First-principles data

hydroxylated rutile SnO₂(110) with 4.7 terminal and 4.7 bridging OH per nm², after replacement of 9.3 OH per nm² by Br, simulation cell with a 1.29 nm² cross-section parallel to the surface by r2SCAN+rVV10 (remark: sensitive to the slab's thickness) → broken back-bond count per simulation cell 0
initially bare Au(111), after adsorbing 27.5 F per nm², 0.87 nm² cell by r2SCAN+rVV10 (remark: a rebuilt layer, which a real surface needn't reach) → broken back-bond count per simulation cell 52